Compound  Symmetry  System  Theory  Result
Ba3BPS7  Pnma, orthorhombic  (102) slab, 2 S termination above Ba2S2, from the bulk band edges  r2SCAN+rVV10  EA 2.48 eV
Hg2GeO4  Fddd, orthorhombic  Li_Hg center  r2SCAN+rVV10 with HSE06 band edges  charge-state transition level (1-/0) referenced to the VBM 0.85 eV; charge-state transition level (1-/0) under the CBM 1.43 eV
post-perovskite MgGeO3  -  N_O center, 8f site at (0, 0.37, 0.56), most favorable growth conditions for the defect  r2SCAN with HSE06 band edges  defect formation energy of the +3 charge state for EF at the valence band edge -0.38 eV; defect formation energy of the +2 charge state for EF at the valence band edge -0.16 eV; defect formation energy of the +1 charge state for EF at the valence band edge 1.01 eV; defect formation energy of the 0 charge state for EF at the valence band edge 2.74 eV; defect formation energy of the -1 charge state for EF at the valence band edge 5.46 eV
ordered TiGe1.5Si0.5  C2221, orthorhombic  neutral V_Ti center, Wyck. 4b, frac. coords. 0 0.25 0.25, Ti-rich environment  r²SCAN  formation enthalpy 3.39 eV